optB88-vdW gives NbMoWPt2Si6 (space group P1) (ordering with P1 symmetry, 100% of pairs unlike) (remark: doubtful: it includes the strain energy of another functional's geometry) an energy relative to the ordered Cm structure of 0.822 meV/atom.